Relaxed structures from a DFT study of Ti on Ge's site at the 90° Shockley partial in Ge (Fd-3m)

They can include metastable forms and reference structures, such as a clean host or a free molecule. Learned potentials proposed many of the starting structures, and made any amorphous part.

The defect in the dipole's cell (Ge575Ti, charge -2), relaxed in r2SCAN:
576
Lattice="19.6782 -19.7375 0.0104 21.9969 19.7375 -0.0297 0 0 16.0607" pbc="T T T"
Ge 20.498 -16.86 0.025
Ge 22.779 -16.026 0.018
Ge 15.735 -13.564 0.019
Ge 22.689 -13.57 0.011
Ge 18.053 -12.738 0.016
Ge 24.966 -12.71 0.005
Ge 11.015 -10.289 0.016
Ge 18.023 -10.269 0.011
Ge 24.933 -10.272 -0.001
Ge 20.344 -9.45 0.006
Ge 20.378 -6.986 0.006
Ge 29.538 -6.274 -0.006
Ge 15.735 -6.153 0.002
Ge 22.702 -6.163 0
Ge 8.61 -6.146 0.013
Ge 29.542 -3.859 -0.008
Ge 8.524 -3.67 0.002
Ge 15.838 -3.684 0.002
Ge 22.816 -3.701 0
Ge 36.265 -3.743 0.021
Ge 31.814 -3.049 -0.003
Ge 3.819 -2.881 0.028
Ge 18.212 -2.875 0
Ge 25.145 -2.873 -0.009
Ge 18.534 -0.423 0.008
Ge 38.189 -0.424 0.037
Ge 1.121 0.412 0.05
Ge 20.872 0.415 -0.009
Ge 35.506 2.84 0.028
Ge 7.674 2.914 -0.003
Ge 21.169 2.868 0
Ge 14.363 3.018 0.015
Ge 30.682 3.576 0.048
Ge 23.522 3.691 0.002
Ge 37.815 3.703 0.002
Ge 16.666 3.767 0.002
Ge 30.675 6.076 -0.001
Ge 16.723 6.204 0.002
Ge 23.622 6.154 -0.002
Ge 33.015 6.948 -0.004
Ge 19.029 7.01 -0.003
Ge 25.968 6.957 0.004
Ge 25.988 9.43 -0.001
Ge 19.043 9.46 0.001
Ge 28.321 10.25 0.011
Ge 14.45 10.267 0.012
Ge 21.349 10.284 -0.006
Ge 14.408 12.703 0.041
Ge 21.305 12.742 -0.004
Ge 28.288 12.731 -0.001
Ge 16.687 13.548 0.002
Ge 23.612 13.562 -0.006
Ge 23.511 16.022 -0.003
Ge 18.852 16.853 0.004
Ge 3.488 -0.417 0.091
Ge 7.948 0.445 0.077
Ge 35.819 0.362 0.088
Ge 31.765 -0.64 0.18
Ge 13.926 0.641 0.274
Ge 11.607 0.648 1.307
Ge 11.046 3 1.842
Ge 12.197 -6.082 1.945
Ge 12.234 -3.577 1.877
Ge 24.363 0.39 1.937
Ge 8.716 7.063 1.935
Ge 17.038 -16.851 2.034
Ge 19.333 -16.017 2.032
Ge 19.234 -13.558 2.023
Ge 26.124 -13.532 1.998
Ge 14.539 -12.75 2.026
Ge 21.535 -12.735 2.016
Ge 14.523 -10.268 2.014
Ge 21.501 -10.277 2.012
Ge 28.373 -10.254 1.976
Ge 30.687 -9.5 1.997
Ge 9.843 -9.439 2.029
Ge 16.855 -9.443 2.021
Ge 23.803 -9.445 2.009
Ge 30.668 -7.085 1.999
Ge 16.885 -6.969 2.022
Ge 23.834 -6.994 2.007
Ge 9.844 -6.929 2.015
Ge 19.228 -6.16 2.015
Ge 26.142 -6.178 1.993
Ge 5.027 -3.692 2.039
Ge 19.337 -3.695 2.019
Ge 26.244 -3.727 1.992
Ge 21.685 -2.871 2.005
Ge 28.551 -2.921 2.004
Ge 35.124 -2.885 2.018
Ge 7.35 -2.829 2.048
Ge 14.68 -2.815 1.988
Ge 29.261 -0.543 2.001
Ge 34.461 -0.497 2.002
Ge 21.985 -0.418 1.994
Ge 17.498 0.424 2.037
Ge 39.346 0.42 2.011
Ge 31.9 2.7 2.019
Ge 24.691 2.844 1.992
Ge 4.262 2.883 2.02
Ge 17.728 2.881 2.012
Ge 27.098 3.611 1.986
Ge 34.231 3.642 2.018
Ge 20.052 3.705 2.008
Ge 6.508 3.763 1.983
Ge 13.276 3.897 1.996
Ge 27.15 6.098 1.995
Ge 34.212 6.123 2.004
Ge 20.152 6.164 2.004
Ge 13.301 6.303 2.006
Ge 29.513 6.897 2.029
Ge 15.609 7.042 2.008
Ge 22.475 6.99 2.002
Ge 29.516 9.407 2.014
Ge 15.604 9.471 2.015
Ge 22.501 9.454 2.003
Ge 17.896 10.292 2.005
Ge 24.825 10.273 2.003
Ge 17.847 12.739 2.005
Ge 24.791 12.742 2.004
Ge 20.137 13.565 2.002
Ge 27.112 13.576 2.005
Ge 20.029 16.016 2
Ge 22.313 16.848 1.999
Ge 21.997 19.311 2.01
Ge 32.931 -6.219 2.063
Ge 32.88 -3.777 2.075
Ge 15.182 -0.385 2.083
Ge 4.664 0.431 2.098
Ge 7.08 -0.358 2.202
Ti 31.853 0.168 2.484
Ge 11.744 -0.357 3.612
Ge 27.794 0.301 3.843
Ge 11.129 -2.764 3.912
Ge 35.842 0.382 3.891
Ge 9.89 3.852 3.863
Ge 9.876 6.276 3.919
Ge 20.509 -16.852 4.039
Ge 22.788 -16.013 4.036
Ge 15.743 -13.567 4.03
Ge 22.691 -13.561 4.025
Ge 18.058 -12.739 4.031
Ge 24.978 -12.73 4.016
Ge 11.009 -10.302 4.035
Ge 18.029 -10.274 4.024
Ge 24.94 -10.286 4.012
Ge 20.348 -9.455 4.02
Ge 27.232 -9.464 3.992
Ge 13.337 -9.424 4.013
Ge 20.381 -6.993 4.017
Ge 27.236 -7.036 4.002
Ge 13.351 -6.921 3.989
Ge 29.546 -6.297 4.007
Ge 22.7 -6.164 4.012
Ge 8.68 -6.057 4.033
Ge 15.714 -6.127 4.028
Ge 29.566 -3.893 3.996
Ge 22.812 -3.706 4.007
Ge 36.285 -3.727 4.012
Ge 15.79 -3.646 4.035
Ge 8.667 -3.536 4.027
Ge 3.791 -2.889 4.036
Ge 18.185 -2.862 4.027
Ge 25.135 -2.884 3.993
Ge 3.465 -0.424 4.045
Ge 25.432 -0.432 3.956
Ge 38.222 -0.416 4.005
Ge 1.134 0.42 4.024
Ge 20.876 0.415 4.028
Ge 28.228 2.749 4.014
Ge 14.3 2.907 3.979
Ge 21.18 2.87 4.01
Ge 35.513 2.85 4.002
Ge 7.624 3.013 4.017
Ge 16.613 3.713 4.014
Ge 23.534 3.69 3.993
Ge 37.822 3.703 4.009
Ge 16.702 6.168 4.012
Ge 23.634 6.159 4.002
Ge 33.008 6.93 4.015
Ge 19.012 6.988 4.008
Ge 25.982 6.966 3.994
Ge 12.164 7.071 4.011
Ge 19.033 9.442 4.006
Ge 26.007 9.448 4.003
Ge 12.153 9.489 4.013
Ge 14.457 10.274 4.021
Ge 21.339 10.272 4.009
Ge 28.346 10.285 4.008
Ge 14.423 12.705 4.034
Ge 21.296 12.731 4.008
Ge 28.337 12.785 4.006
Ge 16.696 13.561 4.01
Ge 23.601 13.552 4.008
Ge 23.491 16.011 4.005
Ge 18.874 16.86 4.004
Ge 31.762 -2.891 4.122
Ge 18.505 -0.409 4.085
Ge 14.04 0.445 4.063
Ge 30.691 3.479 4.065
Ge 30.674 6.015 4.053
Ge 8.05 0.624 4.305
Ge 31.127 -0.539 4.834
Ge 10.36 0.638 5.347
Ge 28.855 -0.663 5.812
Ge 10.926 2.98 5.871
Ge 19.23 -13.565 6.041
Ge 26.125 -13.512 6.038
Ge 14.555 -12.738 6.034
Ge 21.532 -12.742 6.036
Ge 14.528 -10.26 6.019
Ge 21.493 -10.286 6.031
Ge 28.387 -10.258 5.994
Ge 23.795 -9.461 6.02
Ge 30.688 -9.459 6.028
Ge 9.838 -9.443 6.04
Ge 16.861 -9.444 6.028
Ge 16.891 -6.975 6.024
Ge 23.812 -7.015 6.021
Ge 30.683 -7.038 6.032
Ge 9.84 -6.938 6.039
Ge 19.232 -6.164 6.023
Ge 26.114 -6.212 6.01
Ge 12.189 -6.089 6.013
Ge 26.173 -3.78 6.011
Ge 5.009 -3.714 6.032
Ge 19.345 -3.703 6.021
Ge 12.219 -3.586 5.989
Ge 28.474 -3.048 5.993
Ge 21.692 -2.873 6.013
Ge 35.166 -2.891 6.026
Ge 7.311 -2.825 6.023
Ge 22.004 -0.422 6.017
Ge 34.917 -0.418 5.988
Ge 24.346 0.411 5.974
Ge 39.384 0.42 5.998
Ge 4.27 2.898 6.033
Ge 17.715 2.874 6.024
Ge 24.663 2.864 6.007
Ge 13.238 3.741 5.996
Ge 20.048 3.698 6.014
Ge 27.045 3.656 5.983
Ge 34.322 3.667 6.036
Ge 6.521 3.79 6.044
Ge 27.128 6.131 6.008
Ge 34.234 6.142 6.021
Ge 13.272 6.186 6
Ge 20.149 6.161 6.015
Ge 29.485 6.935 6.019
Ge 8.735 7.047 5.953
Ge 15.576 6.998 6.017
Ge 22.476 6.98 6.01
Ge 15.589 9.441 6.022
Ge 22.5 9.444 6.013
Ge 29.504 9.431 6.017
Ge 17.89 10.263 6.01
Ge 24.824 10.259 6.011
Ge 17.852 12.71 6.003
Ge 24.785 12.728 6.011
Ge 20.139 13.559 6.015
Ge 27.104 13.557 6.011
Ge 20.039 16.015 6.009
Ge 22.325 16.851 6.016
Ge 22.055 19.322 6.02
Ge 17.028 -16.856 6.051
Ge 19.327 -16.025 6.05
Ge 32.97 -6.225 6.055
Ge 32.936 -3.794 6.066
Ge 14.632 -2.814 6.068
Ge 6.8 -0.386 6.132
Ge 4.497 0.43 6.077
Ge 17.326 0.43 6.094
Ge 32.009 2.773 6.131
Ge 14.9 -0.347 6.204
Ge 32.628 0.358 6.489
Ge 10.225 -0.391 7.627
Ge 10.847 -2.803 7.92
Ge 27.875 0.34 7.861
Ge 9.891 3.838 7.912
Ge 15.736 -13.565 8.049
Ge 22.7 -13.56 8.043
Ge 18.054 -12.737 8.049
Ge 24.978 -12.694 8.038
Ge 18.021 -10.27 8.042
Ge 24.95 -10.252 8.031
Ge 13.343 -9.453 8.028
Ge 20.342 -9.45 8.038
Ge 27.251 -9.434 8.003
Ge 13.375 -6.965 8.004
Ge 20.371 -6.988 8.037
Ge 27.27 -6.994 8.015
Ge 15.73 -6.157 8.033
Ge 22.694 -6.165 8.029
Ge 29.579 -6.194 8.036
Ge 8.607 -6.144 8.043
Ge 36.313 -3.786 8.006
Ge 8.522 -3.668 8.033
Ge 15.834 -3.687 8.033
Ge 22.799 -3.703 8.029
Ge 29.613 -3.749 8.037
Ge 18.207 -2.876 8.029
Ge 25.127 -2.882 8.014
Ge 18.535 -0.424 8.036
Ge 25.478 -0.432 7.957
Ge 38.337 -0.428 8.023
Ge 20.875 0.416 8.01
Ge 36.026 0.373 7.992
Ge 28.207 2.803 7.979
Ge 35.528 2.818 8.047
Ge 7.673 2.914 8.028
Ge 21.168 2.87 8.025
Ge 14.365 3.015 8.044
Ge 30.625 3.583 8.041
Ge 23.52 3.693 8.017
Ge 37.828 3.706 8.04
Ge 16.668 3.766 8.028
Ge 30.649 6.083 8.03
Ge 16.725 6.203 8.025
Ge 23.62 6.156 8.023
Ge 9.868 6.26 7.961
Ge 32.998 6.934 8.021
Ge 12.168 7.034 8.002
Ge 19.031 7.011 8.023
Ge 25.965 6.958 8.02
Ge 25.985 9.431 8.025
Ge 12.161 9.454 8.005
Ge 19.044 9.461 8.023
Ge 28.319 10.249 8.029
Ge 14.457 10.262 8.03
Ge 21.351 10.28 8.022
Ge 14.426 12.696 8.049
Ge 21.308 12.738 8.022
Ge 28.286 12.731 8.024
Ge 16.714 13.517 8.011
Ge 23.615 13.559 8.023
Ge 23.512 16.02 8.023
Ge 18.888 16.84 8.021
Ge 20.511 -16.854 8.058
Ge 22.79 -16.018 8.052
Ge 11.006 -10.298 8.051
Ge 31.925 -2.972 8.135
Ge 3.821 -2.882 8.056
Ge 3.504 -0.416 8.129
Ge 1.148 0.418 8.09
Ge 7.943 0.446 8.11
Ge 13.928 0.639 8.305
Ge 32.514 -0.647 8.734
Ge 11.608 0.647 9.337
Ge 34.788 -0.631 9.836
Ge 12.233 -3.576 9.908
Ge 11.047 2.999 9.871
Ge 26.126 -13.533 10.029
Ge 21.538 -12.733 10.047
Ge 14.5 -10.299 10.044
Ge 21.503 -10.275 10.041
Ge 28.377 -10.255 10.006
Ge 30.691 -9.504 10.021
Ge 23.805 -9.441 10.039
Ge 30.681 -7.088 10.024
Ge 23.831 -6.989 10.035
Ge 9.841 -6.926 10.045
Ge 19.216 -6.169 10.046
Ge 26.14 -6.172 10.023
Ge 12.195 -6.081 9.976
Ge 19.324 -3.701 10.049
Ge 26.228 -3.718 10.023
Ge 35.219 -3.026 10.043
Ge 21.672 -2.875 10.036
Ge 28.541 -2.92 10.049
Ge 14.679 -2.814 10.019
Ge 28.761 -0.453 9.971
Ge 21.966 -0.419 10.026
Ge 24.335 0.403 9.98
Ge 17.731 2.884 10.042
Ge 24.665 2.856 10.023
Ge 34.17 3.523 10.036
Ge 27.062 3.634 10.018
Ge 20.056 3.706 10.039
Ge 6.51 3.763 10.015
Ge 13.278 3.894 10.024
Ge 34.157 6.048 10.027
Ge 27.133 6.118 10.026
Ge 20.151 6.166 10.035
Ge 13.305 6.298 10.033
Ge 15.613 7.034 10.032
Ge 22.476 6.988 10.034
Ge 8.718 7.061 9.964
Ge 29.506 9.425 10.04
Ge 15.612 9.461 10.034
Ge 22.499 9.452 10.035
Ge 17.903 10.285 10.034
Ge 24.824 10.27 10.034
Ge 17.858 12.729 10.035
Ge 24.788 12.74 10.036
Ge 20.146 13.557 10.033
Ge 27.11 13.574 10.035
Ge 20.041 16.008 10.03
Ge 22.322 16.845 10.031
Ge 17.049 -16.854 10.065
Ge 19.341 -16.016 10.064
Ge 19.236 -13.558 10.053
Ge 14.502 -12.798 10.054
Ge 16.838 -9.464 10.052
Ge 9.837 -9.435 10.057
Ge 16.872 -6.983 10.052
Ge 32.971 -6.299 10.1
Ge 32.957 -3.883 10.126
Ge 5.024 -3.694 10.071
Ge 7.347 -2.829 10.08
Ge 15.187 -0.384 10.115
Ge 4.662 0.43 10.14
Ge 17.505 0.425 10.068
Ge 39.371 0.419 10.051
Ge 31.698 2.766 10.117
Ge 4.265 2.882 10.053
Ge 29.492 6.922 10.054
Ge 22.017 19.309 10.05
Ge 7.078 -0.359 10.239
Ge 31.049 0.363 10.341
Ge 11.746 -0.357 11.641
Ge 11.127 -2.763 11.942
Ge 35.773 0.35 11.932
Ge 9.89 3.847 11.892
Ge 9.875 6.269 11.947
Ge 24.976 -12.735 12.046
Ge 24.936 -10.291 12.041
Ge 20.341 -9.461 12.049
Ge 27.228 -9.473 12.02
Ge 13.334 -9.428 12.042
Ge 20.375 -6.998 12.046
Ge 27.227 -7.046 12.029
Ge 13.35 -6.923 12.018
Ge 29.537 -6.318 12.023
Ge 22.693 -6.167 12.041
Ge 29.56 -3.914 12.03
Ge 22.799 -3.708 12.037
Ge 25.12 -2.886 12.028
Ge 25.367 -0.428 12.023
Ge 38.177 -0.434 12.003
Ge 27.694 0.354 12.006
Ge 35.485 2.825 12.025
Ge 14.302 2.909 12.01
Ge 21.18 2.871 12.047
Ge 7.625 3.009 12.048
Ge 16.615 3.715 12.045
Ge 23.535 3.689 12.042
Ge 37.807 3.682 12.029
Ge 16.702 6.17 12.044
Ge 23.631 6.158 12.04
Ge 32.999 6.924 12.044
Ge 19.013 6.99 12.043
Ge 25.98 6.964 12.039
Ge 12.164 7.06 12.037
Ge 19.031 9.445 12.044
Ge 26.004 9.447 12.038
Ge 12.155 9.475 12.038
Ge 21.338 10.272 12.044
Ge 28.341 10.291 12.042
Ge 21.293 12.731 12.047
Ge 28.333 12.788 12.037
Ge 23.599 13.551 12.043
Ge 23.488 16.01 12.043
Ge 18.889 16.848 12.04
Ge 20.508 -16.856 12.074
Ge 22.787 -16.016 12.068
Ge 15.727 -13.586 12.056
Ge 22.689 -13.565 12.056
Ge 18.047 -12.752 12.057
Ge 11.005 -10.303 12.059
Ge 18.021 -10.284 12.053
Ge 8.678 -6.056 12.063
Ge 15.712 -6.129 12.058
Ge 36.32 -3.771 12.083
Ge 15.789 -3.647 12.066
Ge 8.665 -3.535 12.058
Ge 31.796 -3.026 12.122
Ge 3.788 -2.892 12.072
Ge 18.184 -2.861 12.06
Ge 3.454 -0.428 12.088
Ge 18.51 -0.408 12.121
Ge 1.116 0.415 12.081
Ge 14.041 0.447 12.093
Ge 20.887 0.414 12.076
Ge 28.17 2.796 12.065
Ge 30.643 6.084 12.095
Ge 14.469 10.231 12.052
Ge 14.448 12.647 12.075
Ge 16.711 13.525 12.056
Ge 30.604 3.584 12.152
Ge 8.053 0.621 12.338
Ge 31.215 -0.67 12.561
Ge 10.363 0.638 13.378
Ge 28.989 -0.656 13.817
Ge 10.927 2.979 13.902
Ge 14.528 -10.262 14.047
Ge 28.38 -10.272 14.021
Ge 23.792 -9.463 14.048
Ge 30.682 -9.482 14.049
Ge 23.813 -7.014 14.048
Ge 26.115 -6.207 14.036
Ge 12.191 -6.088 14.042
Ge 26.179 -3.767 14.037
Ge 12.219 -3.585 14.017
Ge 28.484 -3.035 14.015
Ge 34.872 -0.456 14.049
Ge 13.238 3.742 14.027
Ge 34.232 6.143 14.048
Ge 13.271 6.186 14.033
Ge 20.148 6.161 14.05
Ge 8.731 7.035 13.981
Ge 22.476 6.98 14.048
Ge 22.498 9.444 14.048
Ge 24.823 10.258 14.048
Ge 24.784 12.727 14.046
Ge 27.103 13.555 14.046
Ge 17.008 -16.865 14.079
Ge 19.312 -16.035 14.075
Ge 19.221 -13.573 14.069
Ge 26.121 -13.52 14.068
Ge 14.554 -12.741 14.063
Ge 21.525 -12.748 14.064
Ge 21.49 -10.29 14.059
Ge 9.839 -9.441 14.069
Ge 16.861 -9.445 14.058
Ge 30.669 -7.068 14.051
Ge 16.893 -6.975 14.053
Ge 9.841 -6.937 14.066
Ge 32.969 -6.294 14.076
Ge 19.235 -6.165 14.054
Ge 32.93 -3.883 14.082
Ge 5.009 -3.716 14.066
Ge 19.347 -3.702 14.053
Ge 21.696 -2.873 14.052
Ge 35.138 -2.923 14.063
Ge 7.311 -2.827 14.055
Ge 14.633 -2.812 14.099
Ge 22.018 -0.421 14.073
Ge 4.497 0.426 14.109
Ge 17.326 0.431 14.127
Ge 24.369 0.402 14.077
Ge 39.273 0.401 14.055
Ge 31.983 2.806 14.12
Ge 4.268 2.893 14.064
Ge 17.714 2.876 14.057
Ge 24.667 2.859 14.06
Ge 20.048 3.698 14.051
Ge 27.051 3.651 14.079
Ge 34.309 3.667 14.061
Ge 6.519 3.784 14.074
Ge 27.13 6.13 14.058
Ge 15.577 6.993 14.055
Ge 29.478 6.958 14.08
Ge 15.59 9.434 14.069
Ge 29.5 9.446 14.056
Ge 17.888 10.264 14.056
Ge 17.846 12.711 14.065
Ge 20.131 13.564 14.055
Ge 20.031 16.023 14.062
Ge 22.318 16.851 14.056
Ge 21.985 19.316 14.058
Ge 6.801 -0.388 14.165
Ge 14.899 -0.345 14.233
Ge 32.572 0.384 14.212
Ge 10.228 -0.391 15.656
Ge 9.891 3.838 15.943
Ge 27.23 -9.465 16.029
Ge 13.38 -6.959 16.032
Ge 27.235 -7.036 16.042
Ge 10.848 -2.804 15.95
Ge 25.604 -0.438 16.024
Ge 28.093 0.259 16.005
Ge 28.278 2.753 16.035
Ge 9.866 6.26 15.993
Ge 12.165 7.036 16.034
Ge 12.155 9.456 16.039
Ge 13.351 -9.445 16.057
